crystal, space group, theory, result
ZnBeSe2, Pmn21, r²SCAN, Zn 3d orbital occupancy per atom 10; centroid of the occupied Zn 3d PDOS (E_VBM = 0) -6.51 eV; Se 4p orbital occupancy per atom 4.8; centroid of the occupied Se 4p PDOS (E_VBM = 0) -2.75 eV
Ba2YWO6, P42/m, r2SCAN+U, hydrostatic pressure coefficient of the energy gap -12.3 meV/GPa; theoretical bandgap volume deformation potential αV 1.79 eV; logarithmic derivative of the magnetic moment with respect to volume 0.16; hydrostatic bulk modulus 146 GPa
Ba2AgCo3F12, C2/m, r2SCAN+U, E_hull 51 meV per atom; density 5.15 g/cm³
Cr2Pt8P, P4/mmm, r²SCAN, real part of the dielectric function at 633 nm -4.4; absorptive part ε2 of the complex permittivity for 633 nm light 30
Pd2Bi, Cmcm, r²SCAN, reflectivity (450 nm) 58 %; reflectivity (550 nm) 63 %; reflectivity (633 nm) 60 %; reflectivity (650 nm) 60 %
Ti4NbN5, C2/m, r²SCAN, bare conduction-electron plasma energy Ep 6.81 eV; lowest of the three principal unscreened plasma energies 6.13 eV; energy of the lowest-lying plasmon 2.98 eV; width of the transparent region above the plasmon frequency 0.00 eV; localized surface plasmon resonance quality factor −ε1/ε2 at 633 nm 3.8; αs (opaque sample) 20 %
VFeRh2, P4/mmm, r²SCAN, mean Bader effective charge QB of V 1.17 e; mean Bader effective charge QB of Fe 0.43 e; mean Bader effective charge QB of Rh -0.80 e
CH8GaN, C2/c, r2SCAN+rVV10, size of the Ga NMR quadrupolar coupling CQ 63.1 MHz; highest NQR transition frequency for Ga 31.6 MHz; electric field gradient Vzz at C 3.30 ×10²¹ V/m²; ηQ(C) 0.01
Mn(SO2)2(AsF6)2, Fdd2, r2SCAN+U, G 6.2 GPa; elastic modulus 15.7 GPa; Poisson's ratio ν 0.28; density 3.02 g/cm³; hydrostatic bulk modulus 9.7 GPa; elastic anisotropy (universal index) 1.7
SrInSi, P63/mmc, r²SCAN, volume 28 Å3/atom
Y2Zn3Al, Imm2, r²SCAN, Y 4d partial density of states at the Fermi level per eV per Y atom 1.41; Zn 3d partial density of states at the Fermi level per eV per Zn atom 0.017; Al 3p partial density of states at the Fermi level per eV per Al atom 0.37
Sc3Cu8In, P3m1, r²SCAN, shortest Cu–Cu bond length 2.46 Å; shortest Sc–Cu bond length 2.86 Å; shortest Cu–In bond length 2.88 Å
LuInF6, Fm-3m, r²SCAN, electric field gradient Vzz at Lu 0.00 ×10²¹ V/m²; electric field gradient Vzz at In 0.00 ×10²¹ V/m²; electric field gradient Vzz at F 9.43 ×10²¹ V/m²; ηQ(F) 0.00
La3In7, Cmmm, r²SCAN, reflectivity (450 nm) 65 %; reflectivity (550 nm) 70 %; reflectivity (633 nm) 70 %; reflectivity (650 nm) 70 %
Y8CuAl3, P63mc, r²SCAN, volume 26 Å3/atom
Ca2ScIr4Ge3, P-4m2, r²SCAN, Sc 3d orbital occupancy per atom 1.9; band center ε_3d − EF of occupied Sc states -2.70 eV; Ir 5d orbital occupancy per atom 8.2; band center ε_5d − EF of occupied Ir states -2.87 eV; Ge 4s orbital occupancy per atom 1.5; band center ε_4s − EF of occupied Ge states -9.58 eV